[HISS] chlorine substituting for oxygen in amorphous indium gallium zinc oxide (In:Ga:Zn = 2:1:2), avg. over sites (remark: a learned potential made the glass; not checked against measurements; some of its traps are shallow in r2SCAN, and may ionise in a larger cell): (1+/1-) defect level below the bottom of the conduction band = -0.63 eV
[r²SCAN] F on O's site in amorphous In-Ga-Zn oxide (In:Ga:Zn = 1:3:6), at an O site originally bonded to Ga at 1.85 Å, Zn at 1.96 Å, Zn at 2.05 Å, In at 2.63 Å (remark: a learned potential made the glass; not checked against measurements; one site in one model): (1+/1-) defect level below the bottom of the conduction band = -0.60 eV
[r²SCAN] chlorine substituting for oxygen in amorphous indium gallium zinc oxide (In:Ga:Zn = 1:3:2), O site coordinated by one Ga (1.85 Å), two In (2.06, 2.12 Å) and one Zn (2.47 Å) in the pristine host (remark: a learned potential made the glass; not checked against measurements; one site in one model; includes a lasting rearrangement of the glass): (1+/1-) defect level below the bottom of the conduction band = -0.23 eV
[DD-PBE0] Cl on O's site in amorphous InGaZnO4 of low density (4.75 g/cm³), mean over sites (remark: a learned potential made the glass; not checked against measurements; some of its traps are shallow in r2SCAN, and may ionise in a larger cell): (1+/1-) defect level below the bottom of the conduction band = 0.51 eV
[HSE06] oxygen interstitial (O_i) in a-In-Ga-Zn-O with In:Ga:Zn = 2:1:3, at a site where it rests at charge 0 as a peroxide ion, with O bonded to Zn at 2.14 Å, In at 2.27 Å, In at 2.34 Å, and O bonded to Zn at 2.06 Å, Zn at 2.07 Å, Ga at 2.23 Å (remark: a learned potential made the glass; not checked against measurements, and a related check on crystals missed; the RPA puts such levels lower in energy; one site in one model; includes a lasting rearrangement of the glass): (0/2-) defect level below the bottom of the conduction band = 0.16 eV
[r²SCAN] nitrogen substituting for oxygen in amorphous indium zinc oxide with In:Zn = 1:3, O site, d(O–Zn) = 1.96, 1.96, 2.00, 2.05 Å in the pristine structure (remark: a learned potential made the glass; not checked against measurements, and a related check on crystals missed; the RPA puts such levels lower in energy; one site in one model): (1+/1-) defect level below the bottom of the conduction band = 0.80 eV
[DD-PBE0] N on O's site in amorphous In-Ga-Zn oxide (In:Ga:Zn = 3:1:1), at an O site originally bonded to Ga at 1.87 Å, In at 2.18 Å, In at 2.25 Å, In at 2.30 Å (remark: a learned potential made the glass; not checked against measurements, and a related check on crystals missed; a single hole may be bound too weakly; one site in one model): (1+/0) defect level below the bottom of the conduction band = 1.25 eV, (0/1-) defect level below the bottom of the conduction band = 1.36 eV, (1+/0) defect level above the top of the valence band = 1.75 eV, (0/1-) defect level above the top of the valence band = 1.65 eV
[DD-PBE0] +2 charge state of the peroxide created when holes self-trap in amorphous 1:1:4 In-Ga-Zn oxide, within a few Å of an O site at E_V, original Zn–O bond distances 1.93/1.98/2.00/2.04 Å (remark: a learned potential made the glass; not checked against measurements, and a related check on crystals missed; one site in one model): (2+/0) defect level below the bottom of the conduction band = 2.18 eV, (2+/0) defect level above the top of the valence band = 1.14 eV
[HSE06 (relaxed in HSE06)] nitrogen substituting for oxygen in amorphous indium gallium zinc oxide (In:Ga:Zn = 1:4:1), on a threefold-coordinated O site with Ga neighbors at 1.88, 1.89 and 2.00 Å in the pristine host (remark: a learned potential made the glass; not checked against measurements, and a related check on crystals missed; the RPA puts such levels lower in energy; one site in one model; may include the glass's own relaxation; includes a lasting rearrangement of the glass): (1+/1-) defect level below the bottom of the conduction band = 1.50 eV
[DD-PBE0] O interstitial in amorphous In-Ga-O (In:Ga = 1:5), site that forms a peroxide in charge state 0, with one O bonded to Ga at 1.95 and 1.98 Å and the other to Ga at 1.92 Å and In at 2.58 Å (remark: a learned potential made the glass; not checked against measurements, and a related check on crystals missed; a single hole may be bound too weakly; one site in one model): (0/1-) defect level below the bottom of the conduction band = 1.88 eV, (1-/2-) defect level below the bottom of the conduction band = 2.24 eV, (0/1-) defect level above the top of the valence band = 2.44 eV, (1-/2-) defect level above the top of the valence band = 2.08 eV
[HISS] interstitial O in amorphous In-Ga oxide (In:Ga = 2:1), at a site where it rests at charge 0 as a peroxide ion, with O bonded to Ga at 1.88 Å, In at 2.39 Å, and O bonded to Ga at 1.90 Å, In at 2.23 Å (remark: a learned potential made the glass; not checked against measurements, and a related check on crystals missed; a single hole may be bound too weakly; one site in one model; a lower form of another sort isn't counted): (0/1-) defect level below the bottom of the conduction band = 0.49 eV, (1-/2-) defect level below the bottom of the conduction band = 1.99 eV, (0/1-) defect level above the top of the valence band = 2.64 eV, (1-/2-) defect level above the top of the valence band = 1.15 eV
[DD-PBE0] chlorine substituting for oxygen in amorphous gallium zinc oxide with Ga:Zn = 1:2, O site, d(O–Zn) = 1.90, 1.92, 1.95, 2.04 Å in the pristine structure (remark: a learned potential made the glass; not checked against measurements; one site in one model; includes a lasting rearrangement of the glass): (1+/1-) defect level below the bottom of the conduction band = 0.05 eV